When the etch step (*O)Si(CH3)3 + HF(g) → *OH + SiF(CH3)3(g) (HF breaking the last Si-O back bond) on SiO2(101) surface in the α-cristobalite phase with a silanol number of 4.9 OH/nm² (single silanols) (1.63 nm² cell) is calculated with r2SCAN+rVV10, the highest occupied level of the slab (before the step, relative to vacuum) is -7.30 eV, the lowest unoccupied level of the slab (before the step, relative to vacuum) is -1.37 eV and the change in the cell's outward dipole (at the transition state, from the surface before the step) is -0.24 e Å.

When the etch step (*Si)2(*SiH)SiF + HF(g) + H2O(g) → (*Si)2SiF2 + *SiH2 + H2O(g) (HF breaking the Si-Si dimer bond, with H2O as the proton's relay; biaxially strained by -2%) on dimerized Si(100)-(2×1) with one terminal Si-H bond per dimer atom (1.14 nm² cell) is calculated with r2SCAN+rVV10 (remark: its k-points omit Γ, so the gap may be too wide), the highest occupied level of the slab (before the step, relative to vacuum) is -5.24 eV, the lowest unoccupied level of the slab (before the step, relative to vacuum) is -3.62 eV and the highest occupied level of the slab (after the step, with any gaseous product gone, relative to vacuum) is -5.26 eV.

We ran r2SCAN+rVV10 on the etch step (*N)2(*NH)SiF + H2O(g) → (*N)2SiF(OH)···*NH2 (H2O adding across the Si-N back bond (to *NH)) on β-Si3N4(0001) with 6.0 OH and 6.0 NH per nm² (1.50 nm² cell) (remark: one edge is a state of the slab's back; the surface is metastable, as it has a lower form) and found that its highest occupied level of the slab (before the step, relative to vacuum) is -6.56 eV and its lowest unoccupied level of the slab (before the step, relative to vacuum) is -1.94 eV.

We ran r2SCAN+rVV10 on an inhibitor layer of bis(dimethylamino)dimethylsilane (bound by SiMe2(NMe2)2 + H* → SiC4H12N* + C2H7N) on amorphous Al2O3 with 7.2 OH per nm² (1.11 nm² cell, 0.9 molecules per nm²) (remark: one patch of a glass that a learned potential made; the slab has a lower form) and found that its highest occupied level of the slab (relative to vacuum) is -5.71 eV and its lowest unoccupied level of the slab (relative to vacuum) is -2.05 eV.